DFT results

According to DFT-HSE06, a V_O–H complex near the a-Al2O3/bixbyite In2O3(001) interface (0.0 Å into the amorphous Al2O3 from interface 2) (remark: one site in one model; shallow levels aren't counted; the passivant doesn't stay bonded at the defect; includes a wider rearrangement of the stack; its depth differs with its charge) has a lowest-energy charge state when the Fermi level lies at the valence band edge of bixbyite In2O3 of 3 e and a stable defect charge at EF − E_VBM = Eg in bixbyite In2O3 of 1 e.